Si₂Cl₆ adsorbed on the CO-precovered (3.4 nm⁻²), Co/Si-terminated CoSi(100) surface, slab area 1.17 × 10⁻¹⁴ cm² per cell by rev-vdW-DF2 => shortest bond from adsorbate Cl to surface Co 2.35 Å, shortest bond from adsorbate Si to surface Co 2.30 Å, shortest bond from adsorbate Si to surface Si 2.83 Å, longest Cl-Si bond length within the adsorbate 2.42 Å, Si-Si bond length within the adsorbate 2.38 Å
Cl* on Al/Co-terminated CoAl(110) with 5.5 C₂H₅* per nm², slab area 0.91 × 10⁻¹⁴ cm² per cell by rev-vdW-DF2 (remark: the layer rearranges into a higher form than its reference, and a lower one may exist; the search may have missed a lower arrangement of the layer) => shortest bond from adsorbate Cl to surface Co 2.33 Å, shortest bond from adsorbate Cl to surface Al 2.40 Å